DFT results

Formula; Case; Theory; Remark; Result
atomic hydrogen adsorbed on molybdenum (110) with C6H6 preadsorbed at 2.3 per nm²; 1.75 nm² cell; optB88-vdW//rev-vdW-DF2; the same calculation in rev-vdW-DF2 missed its lab check on clean surfaces; formation energy (against H2(g)) -0.65 eV
SiH3 on Co/Si-terminated CoSi(100) with 8.5 preadsorbed Cl atoms/nm²; 1.17 nm² cell; r2SCAN+rVV10//rev-vdW-DF2; "the same calculation in rev-vdW-DF2 missed its lab check on clean surfaces; the surface itself rearranges; the slab's lower magnetic state isn't used"; "formation energy (against SiH4(g) and H2(g)) -0.06 eV; change in adsorption energy from the clean surface (positive if weaker) 1.38 eV"
amorphous indium zinc oxide (2:1 In:Zn) with one O replaced by F; mean over sites, Fermi level at the conduction band minimum, against ½F2 and ½O2; HSE06 (relaxed in HSE06); "a learned potential made the glass; not checked against measurements; some sites trap no further electrons"; formation energy (charge +1) -1.55 eV
vacant N site near the junction of Si3N4 with the (111) surface of Si; 3.6 Å into the amorphous Si3N4 from interface 2, at a site bonded to 3 Si, Fermi level at the VBM of Si, against N2 molecules; r2SCAN; "one site in one model; the carrier is trapped on other atoms nearby; not converged with the cell's size; not checked against measurements"; "formation energy (charge +2) 2.46 eV; formation energy (charge 0) 2.78 eV"
CH3CNC/Ru(10-15) adsorption system; -; RPBE//rev-vdW-DF2; the same calculation in rev-vdW-DF2 missed its lab check; formation energy (against CH4(g), NH3(g) and H2(g)) 4.02 eV
CH3N(C)CH2/Ni(111) adsorption system; -; r2SCAN+rVV10//rev-vdW-DF2; the same calculation in rev-vdW-DF2 missed its lab check; formation energy (against CH4(g), NH3(g) and H2(g)) 3.87 eV
PH adsorbate on Si-terminated RhSi(011) with the MnP structure (lattice axes b < a < c); -; r2SCAN+rVV10//rev-vdW-DF2; the same calculation in rev-vdW-DF2 missed its lab check; formation energy (against PH3(g) and H2(g)) -1.01 eV
H interstitial defect in a low-density amorphous InGaZnO4 network (4.75 g cm⁻³); mean over sites, Fermi level at the conduction band minimum, against ½H2; r2SCAN; "a learned potential made the glass; not checked against measurements"; "formation energy (charge +1) -0.67 eV; formation energy (charge -1, counting only the hydride at -1) 0.81 eV"
Cl interstitial in an amorphous Ga-Zn mixed oxide (Ga:Zn = 1:2 by moles of metal); at a site where it rests at charge -1 as a chloride ion, with Cl bonded to Zn at 2.41 Å, Zn at 2.42 Å, Zn at 2.47 Å, Fermi level at the conduction band minimum, against ½Cl2; HSE06 (relaxed in HSE06); "a learned potential made the glass; not checked against measurements; one site in one model"; formation energy (charge -1) -1.78 eV
Mo(OH)N adsorbate on the mixed molybdenum/nitrogen termination of beta-Mo2N(001); -; RPBE//rev-vdW-DF2; the same calculation in rev-vdW-DF2 missed its lab check; formation energy (against Mo(s), NH3(g), H2O(g) and H2(g)) 0.15 eV
an interstitial O2 molecule in amorphous In-Ga oxide (In:Ga = 2:1); at a site beside a void where it rests at charge 0 as a triplet O2 molecule, with O bonded to Ga at 2.33 Å, and O bonded to In at 2.41 Å, Fermi level at the conduction band minimum, against O2 gas; HSE06; "a learned potential made the glass; not checked against measurements, and a related check on crystals missed; without dispersion; one site in one model; includes a lasting rearrangement of the glass"; formation energy (charge -2) 0.54 eV
hydrogen adatom on chlorine-precovered rhodium (111) (7.0 × 10¹⁴ Cl atoms/cm²); 1.01 nm² cell; optB88-vdW//rev-vdW-DF2; the same calculation in rev-vdW-DF2 missed its lab check on clean surfaces; "formation energy (against H2(g)) -0.18 eV; change in adsorption energy from the clean surface (positive if weaker) 0.28 eV"
CHCCHCHC/Co(0001) adsorption system; -; rev-vdW-DF2; this method missed its lab check; formation energy (against CH4(g) and H2(g)) 5.23 eV
a vacancy of Mo in amorphous Mo2C; mean over sites; PBEsol on r2SCAN geometries; "not checked against measurements; a learned potential made the glass; sites were chosen for an easy hop of the host's atom"; formation energy (against bulk Mo) 2.34 eV
N(CH3)2 adsorbed on Si-terminated hexagonal MoSi2(10-11); -; rev-vdW-DF2; this method missed its lab check; formation energy (against CH4(g), NH3(g) and H2(g)) 0.80 eV
self-trapped hole center in a-Ga2O3 (peroxide configuration, q = +2); on atoms within a few Å of an O site at the top of the valence band, originally bonded to Ga at 1.87 Å, Ga at 1.98 Å, Ga at 2.07 Å, Fermi level at the conduction band minimum, against the perfect film; r2SCAN; "a learned potential made the glass; not checked against measurements, and a related check on crystals missed; one site in one model"; formation energy (charge +2) 3.96 eV
CH2/Pt(111) adsorption system; -; r2SCAN+rVV10//rev-vdW-DF2; the same calculation in rev-vdW-DF2 missed its lab check; formation energy (against CH4(g) and H2(g)) 0.69 eV
near-interface oxygen vacancy at Al2O3/4H-SiC(0001); 0.5 Å into the amorphous Al2O3 from interface 2, the C face, (000-1), of 4H-SiC against Al2O3, at a site bonded to 1 Al + 1 C, Fermi level at the VBM of 4H-SiC, against O2 molecules; HSE06; "one site in one model; a lower structure may be missing; not checked against measurements"; formation energy (charge +2) 2.82 eV
interstitial F in amorphous In-Ga-Zn oxide (In:Ga:Zn = 5:1:3); at a site where it rests at charge -1 as a fluoride ion, with F bonded to In at 2.23 Å, Zn at 2.24 Å, In at 2.26 Å, Fermi level at the conduction band minimum, against ½F2; HSE06; "a learned potential made the glass; not checked against measurements; one site in one model"; formation energy (charge -1) -2.83 eV
Ir(CH2CHCH) adsorbed on the Al/Ir-terminated IrAl(110) surface; -; r2SCAN+rVV10//rev-vdW-DF2; the same calculation in rev-vdW-DF2 missed its lab check; formation energy (against Ir(s), CH4(g) and H2(g)) 3.84 eV
interstitial C near the interface of SiO2 on 4H-SiC(11-20); 0.9 Å into the 4H-SiC from interface 1, bonded to 1 C + 2 Si at charge +2, bonded to 1 C + 3 Si at charge -2, Fermi level at the VBM of 4H-SiC, against graphite; r2SCAN; "one site in one model; a lower state of another sort isn't counted; the defect moves or rebonds away from this site; not checked against measurements"; formation energy (charge 0) 3.22 eV
H interstitial near the amorphous Al2O3/amorphous SiO2 interface; 1.5 Å into the amorphous SiO2 from interface 2, bonded to 1 O at charge +1, bonded to 1 Al at charge -1, Fermi level at the VBM of amorphous Al2O3, against H2 molecules; HISS; "one site in one model; its depth differs with its charge; not checked against measurements"; formation energy (charge -1) 4.99 eV
Cl interstitial in an amorphous In-Zn mixed oxide (In:Zn = 1:2 by moles of metal); mean over sites, Fermi level at the conduction band minimum, against ½Cl2; DD-PBE0; "a learned potential made the glass; not checked against measurements"; formation energy (charge -1) -0.88 eV
substitutional N at the O site in amorphous In2O3; at an O site originally bonded to In at 2.06 Å, In at 2.08 Å, In at 2.19 Å, In at 2.24 Å, Fermi level at the conduction band minimum, against ½N2 and ½O2; HISS; "a learned potential made the glass; not checked against measurements, and a related check on crystals missed; a single hole may be bound too weakly; one site in one model"; formation energy (charge 0) 5.37 eV